Computed values

When a surface Ag atom (bonded to 9 Ag, and to O of the adsorbate; level with the adsorbate-free surface's top heavy atom; one of 3 alike) beside the adsorbed product of the step H2O → OH* + H* (H2O dissociates at a bond to H) on clean Ag(111) (coverage 0.87 × 10¹⁴ cm⁻²) is calculated with r²SCAN ΔSCF on r²SCAN+rVV10 geometries (remark: the product may have lower forms), the Ag 3d5/2 binding energy (referenced to the Fermi level, calibrated to one measured line) is 367.91 eV, the Ag 3d5/2 core-level shift with respect to the substrate line is -0.40 eV, the initial-state contribution to the Ag 3d5/2 core-level shift relative to the substrate peak is -0.50 eV and the final-state contribution to the Ag 3d5/2 core-level shift relative to the substrate peak is 0.10 eV.